{"compound": "Ir(111) (clean surface)", "system": "O atom (bonded to H and O) of intact adsorbed H2O2, adsorbed at a surface density of 0.98 × 10¹⁴ per cm²", "method": "r2SCAN ΔSCF on r2SCAN+rVV10 geometries", "remark": "not checked against measurements; at best metastable, as a reacted form is lower", "O 1s core-level shift relative to O bonded to H and O in gas-phase H₂O₂ (adsorbate-free surface's work function added) [eV]": -3.61, "initial-state part of the O 1s shift (relative to O bonded to H and O in gaseous H2O2, after adding the adsorbate-free surface's work function) [eV]": 1.08, "final-state (screening) part of the O 1s shift (relative to O bonded to H and O in gaseous H2O2, after adding the adsorbate-free surface's work function) [eV]": -4.69}